We ran rev-vdW-DF2 on SiCl3I adsorbed on Si-terminated Mo3Si(110) (remark: an adsorbed state has a lower form, perhaps behind a barrier) and found that its ΔZPVE on adsorption is 0.01 eV, its adsorbate net charge from Bader charge analysis is -0.03 e, its work-function difference between the surface with and without the adsorbate, one adsorbate per 1.35 nm² is -0.31 eV and its highest unscaled harmonic adsorbate frequency ω_max is 571 cm⁻¹. We ran rev-vdW-DF2 on (CH3)2NNH2 adsorbed on Ni(111) and found that its ΔZPVE on adsorption is 0.06 eV, its adsorbate net charge from Bader charge analysis is 0.15 e, its work-function difference between the surface with and without the adsorbate, one adsorbate per 0.85 nm² is -1.90 eV and its highest unscaled harmonic adsorbate frequency ω_max is 3365 cm⁻¹. When AlH2(N(CH3)2) adsorbed on Al-terminated Al3Ta(110) is calculated with rev-vdW-DF2, the ΔZPVE on adsorption is 0.06 eV, the adsorbate net charge from Bader charge analysis is -0.81 e, the work-function difference between the surface with and without the adsorbate, one adsorbate per 1.4 nm² is -0.12 eV and the highest unscaled harmonic adsorbate frequency ω_max is 3009 cm⁻¹. We ran rev-vdW-DF2 on CH3CHNCH3 adsorbed on Ru(10-11) and found that its ΔZPVE on adsorption is -0.02 eV, its adsorbate net charge from Bader charge analysis is -0.47 e, its work-function difference between the surface with and without the adsorbate, one adsorbate per 0.93 nm² is -1.05 eV and its highest unscaled harmonic adsorbate frequency ω_max is 3041 cm⁻¹. We ran rev-vdW-DF2 on Si2H6(ads) on HfSi(210) (Si-term., b < c < a) and found that its ΔZPVE on adsorption is 0.02 eV, its adsorbate net charge from Bader charge analysis is -0.68 e, its work-function difference between the surface with and without the adsorbate, one adsorbate per 1.07 nm² is 0.08 eV and its highest unscaled harmonic adsorbate frequency ω_max is 2152 cm⁻¹. When Si3H8* on tetragonal MoSi2(110) (Mo/Si termination) is calculated with rev-vdW-DF2 (remark: an adsorbate has partly split), the ΔZPVE on adsorption is -0.07 eV, the adsorbate net charge from Bader charge analysis is -0.66 e, the work-function difference between the surface with and without the adsorbate, one adsorbate per 1.25 nm² is 0.17 eV and the highest unscaled harmonic adsorbate frequency ω_max is 2126 cm⁻¹. We ran rev-vdW-DF2 on SiH2F2 adsorbed on Si-terminated NiSi2(111) and found that its ΔZPVE on adsorption is 0.02 eV, its adsorbate net charge from Bader charge analysis is -0.05 e, its work-function difference between the surface with and without the adsorbate, one adsorbate per 1.15 nm² is 0.30 eV and its highest unscaled harmonic adsorbate frequency ω_max is 2215 cm⁻¹. We ran rev-vdW-DF2 on Si3H8 adsorbed on Si-terminated C54-TiSi2(111) (remark: some starts fell apart, so it may be short-lived) and found that its ΔZPVE on adsorption is -0.03 eV, its adsorbate net charge from Bader charge analysis is -0.58 e, its work-function difference between the surface with and without the adsorbate, one adsorbate per 1.36 nm² is -0.08 eV and its highest unscaled harmonic adsorbate frequency ω_max is 2154 cm⁻¹. When NHNH on Mo(110) is calculated with rev-vdW-DF2, the ΔZPVE on adsorption is 0.06 eV, the adsorbate net charge from Bader charge analysis is -0.97 e, the work-function difference between the surface with and without the adsorbate, one adsorbate per 1.12 nm² is -0.55 eV and the highest unscaled harmonic adsorbate frequency ω_max is 3349 cm⁻¹. When O3 adsorbed on Ir(211) is calculated with rev-vdW-DF2 (remark: a stray imaginary mode, so a lower structure may lie near; some starts fell apart, so it may be short-lived), the ΔZPVE on adsorption is -0.01 eV, the adsorbate net charge from Bader charge analysis is -0.73 e, the work-function difference between the surface with and without the adsorbate, one adsorbate per 1.09 nm² is 0.31 eV and the highest unscaled harmonic adsorbate frequency ω_max is 745 cm⁻¹. When SiI3N(CH3)2* on Si-terminated NbSi2(10-12) is calculated with rev-vdW-DF2, the ΔZPVE on adsorption is 0.02 eV, the adsorbate net charge from Bader charge analysis is -0.12 e, the work-function difference between the surface with and without the adsorbate, one adsorbate per 1.53 nm² is -0.72 eV and the highest unscaled harmonic adsorbate frequency ω_max is 3034 cm⁻¹. We ran rev-vdW-DF2 on I2 adsorbed on Si-terminated tetragonal WSi2(112) (remark: some starts fell apart, so it may be short-lived) and found that its ΔZPVE on adsorption is 0.01 eV, its adsorbate net charge from Bader charge analysis is -0.39 e, its work-function difference between the surface with and without the adsorbate, one adsorbate per 1.24 nm² is 0.97 eV and its highest unscaled harmonic adsorbate frequency ω_max is 133 cm⁻¹. When the Al(C2H5)2(acetylacetonato) adsorbate on Al/Rh-terminated RhAl(110) (acac: acetylacetonate) is calculated with rev-vdW-DF2, the ΔZPVE on adsorption is -0.04 eV, the adsorbate net charge from Bader charge analysis is -1.19 e, the work-function difference between the surface with and without the adsorbate, one adsorbate per 1.77 nm² is -0.46 eV and the highest unscaled harmonic adsorbate frequency ω_max is 3033 cm⁻¹. When CH3NC(CH3)NCH2* on mixed Ru/Si-terminated RuSi(110) (CsCl structure) is calculated with rev-vdW-DF2, the ΔZPVE on adsorption is 0.08 eV, the adsorbate net charge from Bader charge analysis is -0.82 e, the work-function difference between the surface with and without the adsorbate, one adsorbate per 0.97 nm² is -1.31 eV and the highest unscaled harmonic adsorbate frequency ω_max is 3061 cm⁻¹. When CH2NH* on Al-terminated RuAl(100) is calculated with rev-vdW-DF2, the ΔZPVE on adsorption is 0.04 eV, the adsorbate net charge from Bader charge analysis is -1.60 e, the work-function difference between the surface with and without the adsorbate, one adsorbate per 1.07 nm² is 0.06 eV and the highest unscaled harmonic adsorbate frequency ω_max is 3295 cm⁻¹. We ran rev-vdW-DF2 on CH3CH(CH3)CH3/ε-TaN(10-11) (N-terminated surface) and found that its ΔZPVE on adsorption is 0.01 eV, its adsorbate net charge from Bader charge analysis is -0.04 e, its work-function difference between the surface with and without the adsorbate, one adsorbate per 1.12 nm² is -0.41 eV and its highest unscaled harmonic adsorbate frequency ω_max is 3007 cm⁻¹.